According to DFT-r2SCAN, an O atom (bonded to 3 In; to 4 In without the defect; 2.38 Å from the defect) at an O vacancy holding two H (charge +2; as one H on metal and a hydroxyl; the missing O was bonded to 3 In; nearest metals In at 1.9 Å, In at 2.1 Å, In at 2.3 Å, In at 3.1 Å and Ga at 3.3 Å) in amorphous indium gallium zinc oxide with an atomic ratio of In:Ga:Zn = 2:1:1 (remark: not checked against measurements; a learned potential made the glass; without the cell's charged background, about 0.2 eV higher per unit of positive charge; with the core hole its sign may differ) has an initial-state O 1s binding-energy shift (relative to its element's mean in the defect-free film) of 0.28 eV and an initial-state O 1s binding-energy shift (relative to the same atom without the defect) of -0.03 eV.
According to DFT-r2SCAN, an O atom (bonded to 2 In and 1 Ga; 3.97 Å from the defect) at interstitial H (charge -1; as a hydroxyl; nearest metals Zn at 2.5 Å, In at 2.9 Å, Ga at 3.3 Å, Ga at 3.4 Å and Zn at 3.6 Å) in reduced-density amorphous InGaZnO4 (ρ = 4.75 g cm⁻³) (remark: not checked against measurements; a learned potential made the glass; it may ionize in a larger cell; metals trap two of the electrons, and in HSE06 such forms are almost never as stable as charge +1; without the cell's charged background, about 0.2 eV higher per unit of positive charge; with the core hole its sign may differ) has an initial-state O 1s binding-energy shift (relative to its element's mean in the defect-free film) of -0.23 eV and an initial-state O 1s binding-energy shift (relative to the same atom without the defect) of -0.04 eV.